DFT results

Formula  Space group  Method  Result
TaNb₅Al₇  R3m, rhombohedral  DFT (r2SCAN)  density 6.569 g/cm³; mean distance to the nearest neighbour 2.631 Å; lattice constant a 5.152 Å; lattice constant c 27.52 Å; mean distance from Ta to its 8 nearest neighbours 2.794 Å; mean distance from Nb to its 8 nearest neighbours 2.912 Å
SrPb3Ti2O8  Amm2  DFT (r2SCAN)  density 7.930 g/cm³; mean distance to the nearest neighbour 2.123 Å; lattice constant a 5.519 Å; lattice constant b 5.519 Å; lattice constant c 12.83 Å; mean distance from Ti to its 6 nearest neighbours 1.968 Å
Cs₂KMoBr₄Cl₂  I4/mmm, tetragonal  hybrid DFT (HSE06)  density 3.633 g/cm³; mean distance to the nearest neighbour 2.870 Å; lattice constant a 8.142 Å; lattice constant c 10.91 Å; mean distance from Br to its nearest neighbour 2.603 Å; mean distance from Cl to its nearest neighbour 2.440 Å
Sb₃As₅Te₆  Pm, monoclinic  DFT (r2SCAN)  density 6.078 g/cm³; mean distance to the nearest neighbour 2.753 Å; lattice constant a 7.091 Å; lattice constant b 4.127 Å; lattice constant c 14.31 Å; β of the conventional cell 100.9 °
ordered Ta₀.₅Nb₀.₅S₂  I4₁md, tetragonal  DFT (r2SCAN)  density 5.483 g/cm³; mean distance to the nearest neighbour 2.415 Å; lattice constant a 8.512 Å; lattice constant c 6.723 Å; mean distance from Nb to its 6 nearest neighbours 2.457 Å; mean distance from Ta to its 6 nearest neighbours 2.447 Å
Sc₈FeRu₃Pd₄  I4/mmm, tetragonal  DFT (r2SCAN)  density 7.032 g/cm³; mean distance to the nearest neighbour 2.768 Å; lattice constant a 6.497 Å; lattice constant c 12.80 Å; mean distance from Ru to its 8 nearest neighbours 2.758 Å; mean distance from Fe to its 8 nearest neighbours 2.739 Å
Na₂LiAu₃C₆  R32, rhombohedral  DFT-PBEsol  density 5.142 g/cm³; mean distance to the nearest neighbour 1.737 Å; lattice constant a 7.193 Å; mean distance from Li to its 6 nearest neighbours 2.282 Å; mean distance from Na to its 6 nearest neighbours 2.595 Å
HfTiW₂O₈  Cm, monoclinic  DFT (r2SCAN)  density 7.752 g/cm³; mean distance to the nearest neighbour 1.925 Å; lattice constant a 12.62 Å; lattice constant b 3.979 Å; lattice constant c 6.556 Å; β of the conventional cell 110.1 °
Cs₂MgFeH₆  P3̄m1, trigonal  hybrid DFT (HSE06)  density 3.543 g/cm³; mean distance to the nearest neighbour 1.970 Å; lattice constant a 6.305 Å; lattice constant c 4.791 Å; mean distance from Cs to its 9 nearest neighbours 3.149 Å
Sr₃CaY₂O₆  Cm, monoclinic  DFT (r2SCAN)  density 5.228 g/cm³; mean distance to the nearest neighbour 2.413 Å; lattice constant a 18.38 Å; lattice constant b 3.487 Å; lattice constant c 6.053 Å; β of the conventional cell 109.2 °
Bi3SbS2Se2Te2  Cm  r2SCAN+D3(BJ)  density 6.868 g/cm³; mean distance to the nearest neighbour 2.862 Å; lattice constant a 19.98 Å; lattice constant b 4.148 Å; lattice constant c 7.193 Å; β of the conventional cell 96.13 °
Au₈In₂SnPbSb₄  Cmmm, orthorhombic  DFT (r2SCAN)  density 11.63 g/cm³; mean distance to the nearest neighbour 2.827 Å; lattice constant a 8.129 Å; lattice constant b 11.48 Å; lattice constant c 8.013 Å; mean distance from Sn to its 6 nearest neighbours 2.815 Å
Sc₂CrCo₃  C2/m, monoclinic  DFT-PBEsol  density 6.618 g/cm³; mean distance to the nearest neighbour 2.505 Å; mean distance from Cr to its 8 nearest neighbours 2.566 Å
Mo2Rh12SnGe  I4/mmm  DFT (r2SCAN)  density 11.74 g/cm³; mean distance to the nearest neighbour 2.685 Å; lattice constant a 5.447 Å; lattice constant c 15.43 Å; mean distance from Sn to its 12 nearest neighbours 2.767 Å; mean distance from Ge to its 12 nearest neighbours 2.746 Å
La8Ga6AlTl  Fmm2  DFT (r2SCAN)  density 6.311 g/cm³; mean distance to the nearest neighbour 2.959 Å; lattice constant a 8.624 Å; lattice constant b 9.319 Å; lattice constant c 23.06 Å; mean distance from Al to its 2 nearest neighbours 2.617 Å
Zr₄O₄TeS₃  Cm, monoclinic  r2SCAN+D3(BJ)  density 5.314 g/cm³; mean distance to the nearest neighbour 2.295 Å; lattice constant a 19.53 Å; lattice constant b 3.564 Å; lattice constant c 6.172 Å; β of the conventional cell 108.3 °